Computed values

Formula  Space group  System  Method  Remark  Result
ReTi2S2Se4  #156  -  optB88-vdW  doubtful: it includes the strain energy of another functional's geometry  E_form -0.9 eV/atom
ZrV2S4  #8  cell parameters taken from ZrV2Se4  LDA  -  net magnetization 0.0 μB per atom